Formula; Space group; System; Method; Remark; Formation energy [eV]
tetragonal zirconium copper arsenide (Zr2CuAs4); P-4m2, tetragonal; neutral arsenic monovacancy (site 2 of 3), 28-atom cell, from the pure elements; SG4; doubtful: it includes the strain energy of another functional's geometry; 0.84
trigonal Hf3Zr2S9Se; P3m1, trigonal; neutral sulfur monovacancy (site 8 of 9), 45-atom cell, from the pure elements; rVV10; -; 4.16
In5Ga2Te5Se2; P1; neutral In vacancy (site 2 of 5), 42-atom cell, from the pure elements; DFT (PBEsol); doubtful; 0.18
tetragonal scandium silver antimonide (ScAg2Sb); P4/mmm, tetragonal; neutral antimony on the scandium site, 32-atom cell, from the pure elements; rev-vdW-DF2; doubtful: it includes the strain energy of another functional's geometry; 3.52
tetragonal intermetallic EuGa2Al2; I4/mmm, tetragonal; neutral aluminum monovacancy, 25-atom cell, from the pure elements; DFT (PBEsol); -; 0.79
orthorhombic cesium lead iodide (CsPbI3); Cmcm, orthorhombic; neutral lead monovacancy, 30-atom cell, from the pure elements; DFT (r2SCAN); -; 3.83
hexagonal GeSi5; P-6m2, hexagonal; neutral oxygen interstitial, 48-atom cell, Si-rich; DFT (PBEsol); -; -2.64
monoclinic Pb4S3Se; P2/m, monoclinic; neutral selenium on the sulfur site (site 1 of 3), 32-atom cell, from the pure elements; MS1; doubtful: it includes the strain energy of another functional's geometry; 0.04
orthorhombic intermetallic CoAl3; Cmcm, orthorhombic; neutral aluminum on the cobalt site, 24-atom cell, Al-rich; DFT (r2SCAN); -; 0.94
tetragonal intermetallic ScHfPt6; P4/mmm, tetragonal; neutral hafnium on the scandium site, 32-atom cell, from the pure elements; DFT (PBEsol); -; -0.14
rhombohedral Hf6NO; R-3, rhombohedral; neutral hafnium monovacancy, 32-atom cell, from the pure elements; DFT (PBEsol); -; 3.56
monoclinic calcium platinum germanide (Ca2PtGe2); C2/m, monoclinic; neutral calcium monovacancy (8-fold site), 30-atom cell, from the pure elements; r²SCAN+SOC; doubtful: it includes the strain energy of another functional's geometry; 3.12
trigonal intermetallic PdAuSnBi; P3m1, trigonal; neutral palladium on the gold site, 36-atom cell, from the pure elements; MACE-MPA-0 (machine-learned potential); -; -0.44
monoclinic TaSi7C8; Cm, monoclinic; neutral silicon on the carbon site (site 2 of 8), 32-atom cell, from the pure elements; r²SCAN+SOC; -; 4.20
tetragonal intermetallic MgZr3Pd12; P4/mmm, tetragonal; neutral zirconium monovacancy (site 1 of 2), 32-atom cell, from the pure elements; DFT (r2SCAN); -; 4.78
rhombohedral intermetallic TaWMo4Al2; R-3m, rhombohedral; neutral aluminum on the molybdenum site (8-fold site), 32-atom cell, from the pure elements; DFT (PBEsol); doubtful; -0.51